sphalerite ZnSe, Ag replacing Zn, charge state -1; r²SCAN; q_Bader(Se) averaged over 4 atoms 2.6 Å from the defect center -0.76 e; q_Bader(Zn) averaged over 11 atoms 4.0 Å from the defect center 0.80 e
2H-WSe2, defect pair of N replacing Se and Re replacing W, 2H phase, at the experimental lattice parameters, q = 0; r²SCAN; q_Bader(Se) averaged over 2 atoms 4.2 Å from the defect center -0.56 e; net atomic charge from Bader analysis for one W atom 4.2 Å from the center of the defect 1.11 e